{"compound": "clean TiN(100) versus amorphous SiO2 with a surface OH density of 4.1 per nm²", "system": "initial uptake of bis(cyclopentadienyl)ruthenium after the inhibitor 3-hexyne (100 Pa; a full layer wherever it stays), precursor partial pressure 10 Pa", "method": "transition-state theory on r²SCAN+rVV10 (no better than guessing on published processes)", "remark": "this method missed its lab check on sticking probabilities; first steps on ideal surfaces, not a film's selectivity; one patch of a glass that a learned potential made; the slab has a lower form; this approach missed its lab check on selectivity; uptake on TiN(100) is rough", "log10(rate on TiN(100) / rate on SiO2) at 150 °C": -11.2, "log10(rate on TiN(100) / rate on SiO2) at 250 °C": -9.9, "log10(rate on TiN(100) / rate on SiO2) at 350 °C": -8.9}